Simulation summary

* Ir (Fm-3m), free-standing (111) slab, 1.78 nm thick,, thickness 8 ML, temperature 300 K, current direction [1-21]: RPBE on rescaled r2SCAN geometries (remark: not checked against measurements) ballistic conductance per unit width at E − EF = -0.2 eV 41.2 G₀/nm, ballistic conductance per unit width at E − EF = -0.1 eV 39.7 G₀/nm, ballistic conductance per unit width at E − EF = +0.1 eV 36.7 G₀/nm, ballistic conductance per unit width at E − EF = +0.2 eV 36.4 G₀/nm